First-principles data

At the B2GP-PLYP-D3(BJ)//ωB97X-D3(BJ) level, the gas-phase dissociation GeH2(OMe)2 → GeH(OMe)2 + H (remark: not checked against measurements) shows a bond dissociation energy (BDE) at 0 K of 3.45 eV.

At the r2SCAN ΔSCF on r2SCAN+rVV10 geometries level, an N atom (in C6H16N, which has no bond to the surface; bonded to H and 3 C; donating an H bond to O) of reacted NEt3 (turned into C6H16N (with H from the slab, with no bond to the surface)) on TiN(111) with a mixed O/OH termination (O:OH = 2:1) filling all sites of the next N layer (coverage 1.08 per nm²) (remark: not checked against measurements; an idealized termination; other products may be lower) shows an initial-state part of the N 1s shift (relative to N bonded to 3 C in gaseous NEt3, after adding the adsorbate-free surface's work function) of 3.50 eV.

At the RPBE level, an ordered alloy formed by replacing 1 out of every 8 Al atoms with Ca in AlN (P63mc, No. 186) (wurtzite structure, neutral Al7CaN8 cell of symmetry Cm, in tension along [0001], other stresses relaxed) (remark: the cell distorts with no load, and only one orientation of that was followed) shows a true stress at 1% elongation of 2.59 GPa, a true stress at 2.5% elongation of 6.53 GPa, a true stress at 5% elongation of 12.9 GPa, a true stress at 7.5% elongation of 18.8 GPa, a true stress at 8.8% elongation of 21.2 GPa and a true stress at 10% elongation of 23.3 GPa.

At the B2GP-PLYP-D3(BJ)//ωB97X-D3(BJ) level, gaseous Ni(MeCp)H (name: hydrido(methylcyclopentadienyl)nickel) (remark: the singlet is spin-contaminated, so the true gap is probably about twice this) shows an electronic energy of the singlet state with respect to the triplet state of 0.42 eV.

According to HSE06 on r2SCAN geometries, a Ga atom (bonded to 4 O at 1.82 to 1.88 Å) in a-InGaZnO4 (cooling rate 3 K/ps) (defect-free, quenched sample 5) (remark: such values missed their lab check; a learned potential made the glass) has a quadrupole interaction constant C_Q of the ⁷¹Ga nucleus of 12.7 MHz.

At the r2SCAN+rVV10//rev-vdW-DF2 level, Ru(C2H5)Cp(CO)2 adsorbed on Ru(0001) precovered with 3.8 NH per nm² (1.59 nm² cell) (remark: the same calculation in rev-vdW-DF2 missed its lab check on clean surfaces) shows an E_ad (negative = bound) of -2.76 eV and a coverage-induced change in adsorption energy from the clean surface (positive if weaker) of 0.56 eV.

At the ωB97X-D3(BJ) level, gaseous Zr(OtBu) (name: (tert-butoxo)zirconium) shows a Hirshfeld charge on Zr of 0.12 e, a Hirshfeld (stockholder) charge of the t-butoxy moiety of -0.12 e, a net Hirshfeld spin population at the Zr site of 1.00 and an OtBu Hirshfeld spin population of 0.00.

At the transition-state theory on optB88-vdW//r2SCAN+rVV10 level, the reaction O-H* + MoCl5 → O-MoCl4* + HCl at a full inhibitor layer of phenylphosphonic acid (bound by PhPO3H2 + OH* → PC6H6O3* + H2O; 3.4 per nm²) on amorphous SiO2 film surface with an areal OH density of 4.1/nm² (1.45 nm² cell, gas at 10 Pa) (remark: not checked against measurements; from a constrained structure, not a true saddle; one patch of a glass that a learned potential made; the slab has a lower form; with estimated vibrations) shows a log10 k_fwd (k_fwd in s⁻¹, adsorbed reactant) at 400 °C of -20.5.

According to HSE06-D3//r2SCAN+rVV10, acetic acid adsorbed on fluorinated bixbyite Y2O3(111), with 3.1 bridging F per nm² (coverage 0.52 per nm², reacted: split into C2H3O2 (on Y) and H (on O), 1 O-H bond opened) (remark: not checked against measurements; other products may be lower) has a reactive adsorption energy from the gas (negative if exothermic) of -2.74 eV.

According to r2SCAN ΔSCF on r2SCAN+rVV10 geometries, a surface Mo atom (bonded to O and 10 Mo, and to S of the adsorbate; 1.0 Å below the adsorbate-free surface's top heavy atom) beside intact adsorbed BuSH on Mo(110)-(2×1) with 0.5 ML of O in threefold hollow sites (coverage 0.89 per nm²) (remark: its lab check passed, but had no case like this; at best metastable, as a reacted form is lower) has a Mo 3d5/2 core-level binding energy relative to E_F (calibrated against one experimental peak) of 228.08 eV, a Mo 3d5/2 binding energy shift relative to the substrate peak of 0.19 eV, an initial-state term of ΔE_B(Mo 3d5/2) relative to the substrate line of 0.34 eV and a final-state relaxation term in BE(Mo 3d5/2) − BE(substrate Mo 3d5/2) of -0.15 eV.

At the B2GP-PLYP-D3(BJ)//ωB97X-D3(BJ) level, dissociative ionization of gas-phase RuO(OH) by electron impact to give Ru(OH)⁺ + O + 2e⁻ (remark: not checked against measurements; a ground state's spin is unsure) shows a thermochemical threshold at 0 K of 13.16 eV.

According to RPBE//r2SCAN+rVV10, the reaction Si2H6(g) → Si2H5* + H* (dissociative adsorption; Si2H5 goes to the Ge atom and H to the Si atom) at the two atoms of one dimer (bare Si and bare Ge) on clean Si0.75Ge0.25(001)-(2×1) surface of a layer commensurate with the silicon lattice (−1.0% in-plane strain) (2.36 nm² cell) (remark: not checked against measurements; one random arrangement of the alloy) has an E_ads of the unreacted molecule (negative = bound) of 0.15 eV and a reaction energy with the separated reactants as the zero of energy, to the product of -1.13 eV.

At the r²SCAN level, P at the Σ3 (112)[1-10] symmetric tilt grain boundary in fcc Ir (substituting on the most compressed Ir site, one solute atom per 0.72 nm²) (remark: this method missed its lab check) shows an energy change on moving the solute from a substitutional site in bulk Ir to the segregation site of -0.23 eV.

According to RPBE on r2SCAN+rVV10 geometries, single Na atom on free-standing ML 1T-PtSe2 with a top-bottom Se vacancy pair at the shortest possible separation (remark: the same calculation in r2SCAN+rVV10 missed its lab check) has an E_ads at the most favorable site, referenced to the isolated atom, positive for binding of 2.18 eV, a saddle-point energy for passing through, measured from the free-atom limit of -0.46 eV, an energy change from an adatom on the pristine sheet to the most stable site of -0.96 eV and a ΔE_TS for passing through the sheet (ref. adatom on pristine sheet) of 0.76 eV.

According to r²SCAN, a tin dopant on a silicon site (Sn_Si) in CoSi2 (Fm-3m, No. 225) (remark: not checked against measurements) has a ΔE_f relative to the most stable Sn site (Co-rich limit set by E_f = 0 for a native defect) of 0.00 eV, a ΔE_f relative to the most stable Sn site (Si-rich limit set by E_f = 0 for a native defect) of 0.00 eV and a ΔE_f relative to the most stable Sn site (midpoint chemical potentials) of 0.00 eV.

At the DD-PBE0 level, N on O's site in amorphous In-Ga-Zn oxide (In:Ga:Zn = 4:2:3) (at an O site originally bonded to Ga at 1.85 Å, In at 2.09 Å, In at 2.14 Å) (remark: a learned potential made the glass; not checked against measurements, and a related check on crystals missed; a single hole may be bound too weakly; one site in one model) shows a (+/0) defect level below the bottom of the conduction band of 1.54 eV and a (+/0) defect level above the top of the valence band of 1.52 eV.